* S_O near the amorphous HfO2/WS2 monolayer heterointerface, at a depth of 3.0 Å in amorphous HfO2 from interface 1, 3-fold coordinated by Hf: HISS (remark: one site in one model; a metastable level in HSE06; includes a wider rearrangement of the stack; not converged with the cell's size; the same calculation in HSE06 missed its lab check) transition level above valence band of monolayer WS2 (+4/+3) 1.95 eV, transition level above valence band of monolayer WS2 (+3/+2) 0.17 eV